Calculated properties

At the AM05 level, MnPTa (P4/nmm) (using the VMnP cell parameters) shows a magnetic moment of 0.26 μB per atom.
According to PBEsol, CdHgSTe (P3m1) has a lowest optical phonon at the zone centre (negative if imaginary) of 21.65 cm⁻¹.
According to PBEsol, GeO$_8$Sn$_3$ (C2/m) ((010)-plane biaxial strain: +4.5%, cell clamped out of plane) (remark: doubtful: the gap is so narrow that the bands may be inverted) has an electron effective mass of 0.14 electron masses.
At the PBEsol level, MgZn3O4 (Cm) (at 5 GPa) shows a volume of 11.5 Å³ per atom.
At the PBEsol level, In2ScAlN4 (P3m1) shows an electron effective mass of 0.17 electron masses.
According to r2SCAN+D3(BJ)-ATM, MoS$_2$Se$_2$W (P$\bar{6}$m2) has a volume of 19.4 Å³ per atom.
At the rev-vdW-DF2 level, NiO$_3$Sb (P4mm) shows a calculated band gap of 0.00 eV.
According to PBEsol, MgNiO2 (R-3m) (remark: without LO-TO splitting) has a highest zone-center phonon of 534 cm⁻¹.